DFT results

Q: What does DFT-r2SCAN give for a neutral O monovacancy (V_O) in BaHfSi₃O₉ (space group P6̄c2) (6k position, fractional coordinates 0.42, 0.28, 0.25, O-rich chemical potentials)?
A: The unrelaxed formation energy is 6.60 eV and the change of net moment is 0.0 μB.

Q: What does DFT-r2SCAN give for the (001) Zn₅SeS₄ surface (space group I4̄m2) (terminated by half a layer of Zn over Se, from the bulk band edges)?
A: The electron affinity is 3.2 eV.

Task: estimate the r2SCAN+rVV10 with HSE06 band edges result for Te vacancy in KLaTe2 (space group R-3m) (remark: further charges may be stable).
Answer: transition level above valence band (+2/+1) 1.32 eV and transition level below conduction band (+2/+1) 0.89 eV

Task: estimate the DFT-HSE06 result for S on O's site next to interstitial Li in alpha-quartz SiO2 (space group P3221) (remark: S_O–Li_i(+1) is lower with its parts further apart; the host may rearrange around S_O–Li_i(-1)).
Answer: transition level above valence band (+1/-1) 6.15 eV and transition level below conduction band (+1/-1) 1.64 eV

Q: What does DFT-r2SCAN give for the (10-10) surface of MgCo6P4 (space group P-6m2) (ending in Mg over 2 Co and, on the other side, ending in Co over 2 P)?
A: The mean surface energy is 2.03 J/m² and the mean tensile surface stress averaged over directions is 2.7 N/m.

Q: What does DFT-HSE06 give for an interstitial H atom (Hᵢ) in RuSe₂ (space group Pa3̄)?
A: The transition level above valence band (+1/0) is 1.25 eV and the transition level below conduction band (+1/0) is 0.01 eV.

Q: What does DFT-r2SCAN give for Zn₅TeSe₄ (space group R3m)?
A: The nearest neighbours (Zn–Se) is 2.44 Å and the nearest neighbours (Zn–Te) is 2.57 Å.

Q: What does DFT-HSE06 give for B substituting for Sn (B_Sn) in Heusler Ru₂TiSn (space group Fm3̄m)?
A: The transition level above valence band (0/-1) is 0.00 eV and the transition level below conduction band (0/-1) is 0.67 eV.